1. orthorhombic Cs2Se3 (Cmc2_1, no. 36): DFT-PBEsol polycrystalline shear wave velocity 1.244 km/s, Debye temperature from elastic constants 124.6 K
2. 2H-CSi (P6_3mc, no. 186): Tersoff (force field) polycrystalline shear wave velocity 7.545 km/s, Debye temperature from elastic constants 1135 K [expt.: CSi (phase not stated): transverse speed of sound 7700 m/s (ceramic, hot-pressed), Debye temperature 1200 K (298 K)]
3. cubic Pb2SSe (Fd-3m, no. 227): PET-MAD-S 1.6 (machine-learned potential) polycrystalline shear wave velocity 1.780 km/s, Debye temperature from elastic constants 194.6 K
4. trigonal Al3AsP2 (P3m1, no. 156): DFT-PBEsol polycrystalline shear wave velocity 3.921 km/s, Debye temperature from elastic constants 469.1 K
5. In3AlGa2P6 (P31m): DFT-r2SCAN polycrystalline shear wave velocity 3.156 km/s, Debye temperature from elastic constants 367.6 K
6. monoclinic AlInN5Sc3 (Cm, no. 8): DFT-PBEsol polycrystalline shear wave velocity 5.133 km/s, Debye temperature from elastic constants 763.3 K
7. zincblende GeSn: PET-MAD-S 1.6 (machine-learned potential) polycrystalline shear wave velocity 1.938 km/s, Debye temperature from elastic constants 210.0 K
8. monoclinic CGe4Si7 (Cm, no. 8): DFT-PBEsol polycrystalline shear wave velocity 3.940 km/s, Debye temperature from elastic constants 488.5 K
9. SiGe (Imm2): r2SCAN+rVV10 polycrystalline shear wave velocity 3.999 km/s, Debye temperature from elastic constants 475.4 K
10. SnSi5N8 (R-3m): GFN1-xTB (tight binding) polycrystalline shear wave velocity 6.047 km/s, Debye temperature from elastic constants 945.8 K
11. orthorhombic Ge2TaTi (Pmm2, no. 25): DFT-PBEsol polycrystalline shear wave velocity 2.660 km/s, Debye temperature from elastic constants 351.0 K
12. cubic InN: PET-OMAD-S+D3(BJ) (machine-learned potential) polycrystalline shear wave velocity 2.695 km/s, Debye temperature from elastic constants 363.1 K [expt.: InN (wurtzite, P63mc): Debye temperature 660 K (calorimetric, calorimetry)]
13. monoclinic B2GaInN4 (P2/m, no. 10): DFT-PBEsol polycrystalline shear wave velocity 2.954 km/s, Debye temperature from elastic constants 443.5 K
14. B3 MgSe: vdW-DF-cx polycrystalline shear wave velocity 2.202 km/s, Debye temperature from elastic constants 245.4 K
15. orthorhombic GeO4Ti (Cmmm, no. 65): DFT-PBE polycrystalline shear wave velocity 4.878 km/s, Debye temperature from elastic constants 743.1 K
16. InAlP2 (P3m1): DFT-r2SCAN polycrystalline shear wave velocity 3.347 km/s, Debye temperature from elastic constants 390.4 K
17. tetragonal BaO6SnSrZr (P4/nmm, no. 129): rigid-ion Morse (force field) polycrystalline shear wave velocity 3.900 km/s, Debye temperature from elastic constants 533.5 K
18. Ga4P3As (I-42m): DFT-r2SCAN polycrystalline shear wave velocity 3.525 km/s, Debye temperature from elastic constants 422.6 K
19. monoclinic CdMg4O6Zn (P2/m, no. 10): DFT-PBEsol polycrystalline shear wave velocity 4.109 km/s, Debye temperature from elastic constants 630.6 K
20. monoclinic C2HfTa (C2/m, no. 12), ordered variant in C2/m: PET-OMAD-S (machine-learned potential) polycrystalline shear wave velocity 3.492 km/s, Debye temperature from elastic constants 510.7 K
21. CaIrO3-type F3MgNa, unrelaxed symmetry: Cmcm: DFT-PBEsol polycrystalline shear wave velocity 3.269 km/s, Debye temperature from elastic constants 486.0 K
22. orthorhombic NbNiPt (Imm2, no. 44): DFT (LDA) polycrystalline shear wave velocity 2.580 km/s, Debye temperature from elastic constants 359.0 K
23. perovskite GaO3Y: DFT-PBEsol polycrystalline shear wave velocity 3.717 km/s, Debye temperature from elastic constants 557.0 K
24. rhombohedral AsBGaSb (R3m, no. 160): DFT-PBE polycrystalline shear wave velocity 3.183 km/s, Debye temperature from elastic constants 378.9 K